| Compound | Space group | Case | Method | Remark | Result |
|---|---|---|---|---|---|
| CdS | P6_3mc | 1/3[1-100](0001) slip, glide set, biaxially compressed by 2% parallel to the slip plane | LDA on r²SCAN geometries | not checked against measurements | unstable stacking fault energy γ_usf with relaxation only normal to the slip plane 745 mJ/m²; generalized stacking fault energy (GSFE) at the end of the slip path, relaxed only normal to the fault plane 8.6 mJ/m² |
| reaction AlH3(N(CH3)3)* → AlH2(N(CH3)3)* + H* on Al-terminated θ-CuAl2(001) precovered with 2.2 acac per nm² | - | 1.83 nm² cell, acac: acetylacetonate | RPBE//rev-vdW-DF2 | the layer has a lower arrangement that the search missed; the barrier may be too high, as the path starts above the reactants' lowest state; the layer rearranges into a higher form than its reference, and a lower one may exist; the clean surface's cell may differ in width | change in apparent activation energy relative to the clean surface, both measured from the gas phase 1.51 eV |
| amorphous phase of InGaZnO4 (270 K/ps quench) | - | O atom (of a hydroxyl; neighbours Ga at 1.87 Å (which has 4 O), In at 2.26 Å (6 O); H at 0.983 Å; 0.98 Å from the defect) at interstitial H (charge +1; as a hydroxyl; nearest metals Ga at 2.4 Å, Ga at 2.6 Å, In at 2.7 Å, In at 2.8 Å and Ga at 2.9 Å) | r2SCAN | not checked against measurements; a learned potential made the glass; without the cell's charged background, about 0.2 eV higher per unit of positive charge; with the core hole its sign may differ | initial-state contribution to the O 1s binding energy shift from the average over O atoms in the defect-free film 1.28 eV; O 1s BE shift (initial state only, same atom, defective minus pristine) 1.55 eV |
| gallium- and lanthanum-codoped wurtzite AlN, with 8.33% and 8.33% of cation sites occupied, respectively | - | 0 GPa, Al40Ga4La4N48 quasirandom supercell, single configuration, one polar domain | r²SCAN+rVV10 | not checked against measurements | e33 1.50 C/m2; e31 -0.54 C/m2; e15 -0.49 C/m2; e31,f piezoelectric coefficient of a substrate-clamped film -1.03 C/m2 |
| O2 on non-crystalline SiO2 with 2.1 O–SiMe3 and 2.1 OH per nm² | - | molecularly adsorbed at 0.69 per nm² | HSE06-D3//r²SCAN+rVV10 | not checked against measurements; one small patch, and a learned potential made the glass; the surface is metastable, as it has a lower form; at best metastable, as a reacted form is lower in r2SCAN+rVV10 | adsorption energy, defined as E(adsorbate/surface) − E(surface) − E(free adsorbate) -0.15 eV |
| wurtzite GaN with Zn on 16.7% of the cation sites and Ge on 16.7% of the cation sites | - | stress-free, one quasi-random Ga32Zn8Ge8N48 cell | r2SCAN | not checked against measurements | kt2 (electromechanical coupling) 1.1 % |
| layered hexagonal (held flat) GaN with Ca on 4.17% of the cation sites and Nb on 2.08% of the cation sites | - | stress-free, one quasi-random Ga45Ca2NbN48 cell | LDA | the same calculation in HSE06 missed its lab check | theoretical electronic band gap (counting any defect levels) 1.59 eV |
| bare Ru(0001) | - | reaction [C6H5N]H* + Ru(EtCp)(NC4H4) → [C6H5N]Ru(NC4H4)* + EtCpH (Ru(EtCp)(NC4H4) = (ethylcyclopentadienyl)(pyrrolyl)ruthenium) at a full inhibitor layer of aniline (bound by aniline → C6H6N* + ½ H2; 1.9 per nm²), 1.57 nm² cell, gas at 10 Pa | transition-state theory on r²SCAN+rVV10 | not checked against measurements; a higher saddle may lie on the way; other bonds change too; with estimated vibrations | base-10 logarithm of the Arrhenius A factor for reaction from the adsorbed precursor state in s⁻¹ at 250 °C 13.1; log10 of the first-order rate constant for reaction of the adsorbed species, in s⁻¹, at 250 °C -5.0 |